Formula & Space group & Method & Atomic volume [A^3/atom] \\
\hline
GaCsGe₂Te₆ & P1 & HSEsol & 35 \\
CaCoN & P4$_2$/mmc & DFT-PBE & 15 \\
Al$_3$SbTe$_3$ & Cm & r2SCAN+rVV10 & 32 \\
TlAlCr$_2$O$_8$ & C2/m & r2SCAN+rVV10 & 14 \\
NpOsZn & R3m & DFT-PBE & 18 \\
Rb$_2$C$_6$I & P-3m1 & rev-vdW-DF2 & 19 \\
Na$_2$Ag(CN)$_3$ & Cm & DFT-r2SCAN & 17 \\
CoPd$_2$O$_4$ & Imma & r2SCAN+U & 12 \\